Compound	System	Theory	Remark	Hf-177 isotropic HFCC [MHz]	Dipolar ¹⁷⁷Hf hyperfine coupling constant T (A∥ = a_iso + 2T) [MHz]
monoclinic HfO₂	O–Nb defect pair (Oᵢ–Nb_Hf), charge 0, spin 1/2, about C1 symmetry, nucleus: Hf with 8 O at 2.04 to 2.36 Å, 2.18 Å from the atom with the most spin	HSE06	this charge is never the stable one; the isotropic part lacks core polarization	-20.9	-0.68